Calculated properties

With r2SCAN meta-GGA, we obtain for Ba3LaCuAs4 in Pm a volume of 31.6 Å³ per atom.
With r2SCAN meta-GGA, we obtain for Sr₂Ca₃O₅ in C2/m a calculated density of 4.12 g/cc, an energy above the lowest-energy combination of other phases of 29 meV/atom and an atomisation energy per atom of 5.50 eV/atom.
With r2SCAN meta-GGA, we obtain for a (010)-oriented MnCo₂B surface in Immm (remark: perhaps lowered by a distortion) a surface energy per unit area of 1.86 J/m².
Calculations on Zr2Mn5Sn3 in Cm with r2SCAN meta-GGA (remark: the magnetic order is undecided) yield a site magnetic moment (max.) of 3.74 μB, a spontaneous magnetization of 0.00 T, a modulus of the electron spin polarization P(EF) of 0.00 % and an energy gain of the FM state over the most stable alternative spin configuration of -64 meV per magnetic atom.
With r2SCAN meta-GGA, we obtain for Rb6Ti7Te14 in R-3 a volume of 32.4 Å³ per atom.
Calculations on La₄NiAu₃ in Pmm2 with r2SCAN meta-GGA yield a G of 15 GPa and a modulus of elasticity in tension of 41 GPa.
With r²SCAN+rVV10, we obtain for MgGaAt₅ in P-3m1 an E_f of -0.41 eV/atom.
Calculations on Rb₂HgP in R-3m with r²SCAN+rVV10, harmonic yield a frequency of the lowest-lying optic mode at the Brillouin-zone centre (r²SCAN, imaginary taken as negative) of 27 cm⁻¹, a highest Γ-point phonon frequency without LO-TO splitting (r2SCAN) of 322 cm⁻¹, a lowest r2SCAN phonon frequency at zone-boundary points q = G/2 (negative if imaginary) of 13 cm⁻¹, a largest-magnitude imaginary frequency in the r2SCAN phonon spectrum (shown as negative, 0 if none) of 0 cm⁻¹, a highest r2SCAN phonon frequency of 351 cm⁻¹ and a mean phonon wavenumber at the r²SCAN level of 93 cm⁻¹.
Calculations on VRu₄Si₃ in Im-3m (double counting: fixed, bands: pbesol, kelvin: 600) with PBEsol+DMFT at 600 K with a fixed double counting, paramagnetic yield a gap in the paramagnetic DMFT spectral function of 0.0 eV, a DMFT mass enhancement 1/Z of 1.57, a DMFT electronic specific heat coefficient per formula unit of 14.1 mJ/(mol K²), a maximum single-axis long-lived local moment of the paramagnetic phase from DMFT of 0.77 μB and a largest DMFT instantaneous on-site magnetic moment (z component) of 1.93 μB.
With r2SCAN meta-GGA, we obtain for SrNb₂O₅ in P4/mmm a volume of 13.6 Å³ per atom.
With r²SCAN+rVV10, we obtain for CaLaThB₃N₆ in P-1 an E_f of -1.59 eV/atom.
With DFT (PBEsol), we obtain for Co4Rh5Pt in Amm2 a calculated density of 12.34 g/cc, an energy above the lowest-energy combination of other phases of 84 meV/atom and a DOS at EF of 1.29 per eV per atom.